Calculations on PtRh5 [P-62m, no. 189] with DFT (PBEsol) yield a stiffness matrix element C33 of 461.9 GPa, a stiffness matrix element C44 of 79.76 GPa, an unscreened plasma energy averaged over polarisation directions of 7.684 eV, an in-plane Drude plasma frequency of 7.186 eV, a bare c-axis plasma frequency ω_p,c of 8.593 eV and a direction-averaged resistivity scaling figure of merit (ρ_0λ) of 3.826 10⁻¹⁶ Ω m².

Calculations on In4NPAs2 [P-42m] with DFT (PBEsol) yield a stiffness matrix element C33 of 96.76 GPa, a stiffness matrix element C44 of 34.27 GPa, a Poisson's ratio (Hill) of 0.328, a Vickers hardness (empirical model) of 4.161 GPa, a polycrystalline P-wave velocity of 4.339 km/s and a polycrystalline transverse sound velocity of 2.198 km/s.

Calculations on Sr2NiCuAs2 [P-6m2, no. 187] with DFT (PBEsol) yield a stiffness matrix element C33 of 98.43 GPa, a stiffness matrix element C44 of 37.06 GPa, an unscreened plasma energy averaged over polarisation directions of 3.305 eV, an in-plane Drude plasma frequency of 4.028 eV, a direction-averaged resistivity scaling figure of merit (ρ_0λ) of 24.89 10⁻¹⁶ Ω m² and a basal-plane resistivity scaling figure of merit (ρ_0λ) of 17.34 10⁻¹⁶ Ω m².

With DFT (PBEsol), we obtain for CdMg3O4 [P-4m2] a stiffness matrix element C33 of 133.4 GPa, a stiffness matrix element C44 of 55.09 GPa, a Poisson's ratio (Hill) of 0.363, a polycrystalline P-wave velocity of 6.344 km/s, a polycrystalline transverse sound velocity of 2.939 km/s and a θ_D from the mean sound velocity of 420.3 K.

With hybrid DFT (HSE06), we obtain for BaSbBiO6 [P312, no. 149] a stiffness matrix element C33 of 96.19 GPa, a stiffness matrix element C44 of 31.22 GPa, a Poisson's ratio (Hill) of 0.308, a polycrystalline P-wave velocity of 4.691 km/s, a polycrystalline transverse sound velocity of 2.470 km/s and a θ_D from the mean sound velocity of 322.8 K.

With DFT (r2SCAN), we obtain for Hg2AgAlS4 [I-42m] a stiffness matrix element C33 of 72.85 GPa, a stiffness matrix element C44 of 22.65 GPa, a Poisson's ratio (Hill) of 0.378, a polycrystalline P-wave velocity of 3.836 km/s, a polycrystalline transverse sound velocity of 1.701 km/s and a θ_D from the mean sound velocity of 199.3 K.

With DFT (PBEsol), we obtain for CaCo2SiPb [I4mm] a stiffness matrix element C33 of 105.2 GPa, a stiffness matrix element C44 of 56.93 GPa, a Poisson's ratio (Hill) of 0.265, a polycrystalline P-wave velocity of 4.496 km/s, a polycrystalline transverse sound velocity of 2.541 km/s and a θ_D from the mean sound velocity of 324.2 K.

With rVV10, we obtain for Hf3Se4Te2 [P-3m1, no. 164] a stiffness matrix element C33 of 41.71 GPa, a stiffness matrix element C44 of 11.14 GPa and a Poisson's ratio (Hill) of 0.238.

Calculations on Ti2CrN [R-3m, no. 166] with DFT (PBEsol) yield a stiffness matrix element C33 of 302.1 GPa, a stiffness matrix element C44 of 19.76 GPa and a highest spin magnetic moment among all atomic sites of 1.000 Bohr magnetons.

With DFT (PBEsol), we obtain for Mg2Hg2ZnSe5 [R3m, no. 160] a stiffness matrix element C33 of 81.21 GPa, a stiffness matrix element C44 of 13.42 GPa, a Poisson's ratio (Hill) of 0.361, a polycrystalline P-wave velocity of 3.550 km/s, a polycrystalline transverse sound velocity of 1.657 km/s and a θ_D from the mean sound velocity of 186.5 K.

With DFT-LDA, we obtain for Sr2NF [R-3m, no. 166] a stiffness matrix element C33 of 96.92 GPa, a stiffness matrix element C44 of 37.34 GPa, a Poisson's ratio (Hill) of 0.251, a polycrystalline P-wave velocity of 5.042 km/s, a polycrystalline transverse sound velocity of 2.906 km/s and a θ_D from the mean sound velocity of 369.4 K.

With rVV10, we obtain for PtZr2S3Se3 [P3m1, no. 156] a stiffness matrix element C33 of 41.81 GPa, a stiffness matrix element C44 of 13.06 GPa and a Poisson's ratio (Hill) of 0.242.

With DFT (PBEsol), we obtain for YScSb2O8 [I-4m2, no. 119] a stiffness matrix element C33 of 291.4 GPa, a stiffness matrix element C44 of 55.74 GPa, a Γ-point frequency of the computational cell's topmost phonon branch of 819.9 cm-1, a Poisson's ratio (Hill) of 0.349, a polycrystalline P-wave velocity of 6.235 km/s and a polycrystalline transverse sound velocity of 2.999 km/s.

With hybrid DFT (HSE06), we obtain for TiW6 [R-3m, no. 166] a stiffness matrix element C33 of 412.2 GPa, a stiffness matrix element C44 of 137.2 GPa, a Poisson's ratio (Hill) of 0.314, a polycrystalline P-wave velocity of 5.142 km/s, a polycrystalline transverse sound velocity of 2.677 km/s and a θ_D from the mean sound velocity of 355.8 K.

Calculations on NbTi2InB [P4/mmm] with hybrid DFT (HSE06) yield a stiffness matrix element C33 of 334.6 GPa, a stiffness matrix element C44 of 66.20 GPa, a Poisson's ratio (Hill) of 0.252, a polycrystalline P-wave velocity of 6.534 km/s, a polycrystalline transverse sound velocity of 3.763 km/s and a θ_D from the mean sound velocity of 491.7 K.

Calculations on Mg3TiRh4 [R-3m, no. 166] with DFT (PBEsol) yield a stiffness matrix element C33 of 263.7 GPa, a stiffness matrix element C44 of 68.17 GPa, a Poisson's ratio (Hill) of 0.293, a polycrystalline P-wave velocity of 5.663 km/s, a polycrystalline transverse sound velocity of 3.064 km/s and a θ_D from the mean sound velocity of 417.9 K.

Calculations on La2Sc2Ge2N [I4/mmm, no. 139] with hybrid DFT (HSE06) yield a stiffness matrix element C33 of 159.8 GPa, a stiffness matrix element C44 of 44.91 GPa, a Poisson's ratio (Hill) of 0.222, a polycrystalline P-wave velocity of 5.389 km/s, a polycrystalline transverse sound velocity of 3.221 km/s and a θ_D from the mean sound velocity of 378.4 K.

Calculations on Zr2AgAl3 [R-3m, no. 166] with hybrid DFT (HSE06) yield a stiffness matrix element C33 of 246.2 GPa, a stiffness matrix element C44 of 81.68 GPa, a Poisson's ratio (Hill) of 0.213, a polycrystalline P-wave velocity of 6.409 km/s, a polycrystalline transverse sound velocity of 3.871 km/s and a θ_D from the mean sound velocity of 487.5 K.

With DFT (PBEsol), we obtain for NbMo2 [P4/nmm] a stiffness matrix element C33 of 405.9 GPa, a stiffness matrix element C44 of 80.09 GPa, an unscreened plasma energy averaged over polarisation directions of 7.252 eV, an in-plane Drude plasma frequency of 7.525 eV, a bare c-axis plasma frequency ω_p,c of 6.671 eV and a direction-averaged resistivity scaling figure of merit (ρ_0λ) of 7.579 10⁻¹⁶ Ω m².

With DFT (PBEsol), we obtain for Li2InAlSe4 [I-4] a stiffness matrix element C33 of 49.84 GPa, a stiffness matrix element C44 of 22.88 GPa, a Poisson's ratio (Hill) of 0.317, a polycrystalline P-wave velocity of 3.734 km/s, a polycrystalline transverse sound velocity of 1.933 km/s and a θ_D from the mean sound velocity of 222.4 K.

With hybrid DFT (HSE06), we obtain for Ta2V3Re [R-3m, no. 166] a stiffness matrix element C33 of 418.3 GPa, a stiffness matrix element C44 of 124.9 GPa, a Poisson's ratio (Hill) of 0.306, a polycrystalline P-wave velocity of 5.615 km/s, a polycrystalline transverse sound velocity of 2.970 km/s and a θ_D from the mean sound velocity of 399.7 K.

Calculations on RbCaCO3F [P-6m2, no. 187] with DFT (PBEsol) yield a stiffness matrix element C33 of 107.3 GPa, a stiffness matrix element C44 of 20.50 GPa, a Poisson's ratio (Hill) of 0.292, a polycrystalline P-wave velocity of 5.307 km/s, a polycrystalline transverse sound velocity of 2.877 km/s and a θ_D from the mean sound velocity of 389.0 K.

With HISS, we obtain for MgHfZn [P4/nmm, no. 129] a stiffness matrix element C33 of 91.88 GPa, a stiffness matrix element C44 of 75.93 GPa, a Poisson's ratio (Hill) of 0.201, a polycrystalline P-wave velocity of 4.274 km/s, a polycrystalline transverse sound velocity of 2.614 km/s and a θ_D from the mean sound velocity of 319.0 K.

Calculations on LaSc2NC2 [P-3m1] with DFT (PBEsol) yield a stiffness matrix element C33 of 242.1 GPa, a stiffness matrix element C44 of 20.26 GPa, a Poisson's ratio (Hill) of 0.377, a polycrystalline P-wave velocity of 5.991 km/s, a polycrystalline transverse sound velocity of 2.663 km/s and a θ_D from the mean sound velocity of 370.8 K.

With DFT (PBEsol), we obtain for Al7P4Sb3 [R3, no. 146] a stiffness matrix element C33 of 135.5 GPa, a stiffness matrix element C44 of 33.10 GPa, a Poisson's ratio (Hill) of 0.274, a Vickers hardness (empirical model) of 5.625 GPa, a polycrystalline P-wave velocity of 5.949 km/s and a polycrystalline transverse sound velocity of 3.317 km/s.

Calculations on TaNi6Cu [P-6m2, no. 187] with DFT (PBEsol) yield a stiffness matrix element C33 of 401.8 GPa, a stiffness matrix element C44 of 69.14 GPa, a Poisson's ratio (Hill) of 0.338, a polycrystalline P-wave velocity of 5.547 km/s, a polycrystalline transverse sound velocity of 2.742 km/s and a θ_D from the mean sound velocity of 408.7 K.

Calculations on V4In2CO [P-3m1, no. 164] with DFT (PBEsol) yield a stiffness matrix element C33 of 267.4 GPa, a stiffness matrix element C44 of 90.00 GPa, a Poisson's ratio (Hill) of 0.312, a polycrystalline P-wave velocity of 5.722 km/s, a polycrystalline transverse sound velocity of 2.992 km/s and a θ_D from the mean sound velocity of 421.5 K.

Calculations on LaIr5Al2 [I4/mmm, no. 139] with hybrid DFT (HSE06) yield a stiffness matrix element C33 of 335.8 GPa, a stiffness matrix element C44 of 117.4 GPa, a Poisson's ratio (Hill) of 0.270, a polycrystalline P-wave velocity of 4.858 km/s, a polycrystalline transverse sound velocity of 2.728 km/s and a θ_D from the mean sound velocity of 362.9 K.

With rVV10, we obtain for NbWSSe3 [P3m1] a stiffness matrix element C33 of 58.95 GPa, a stiffness matrix element C44 of 10.04 GPa and a Poisson's ratio (Hill) of 0.273.

With DFT (PBEsol), we obtain for In4NP2Sb [P-4m2, no. 115] a stiffness matrix element C33 of 81.16 GPa, a stiffness matrix element C44 of 32.22 GPa, a Poisson's ratio (Hill) of 0.334, a Vickers hardness (empirical model) of 3.860 GPa, a polycrystalline P-wave velocity of 4.285 km/s and a polycrystalline transverse sound velocity of 2.139 km/s.

With DFT (PBEsol), we obtain for AuCuIn4 [P4/mmm] a stiffness matrix element C33 of 101.0 GPa, a stiffness matrix element C44 of 33.90 GPa, a Poisson's ratio (Hill) of 0.325, a polycrystalline P-wave velocity of 3.426 km/s, a polycrystalline transverse sound velocity of 1.745 km/s and a θ_D from the mean sound velocity of 208.1 K.

With rVV10, we obtain for NbMoSSe3 [P3m1, no. 156] a stiffness matrix element C33 of 57.73 GPa, a stiffness matrix element C44 of 9.40 GPa and a Poisson's ratio (Hill) of 0.281.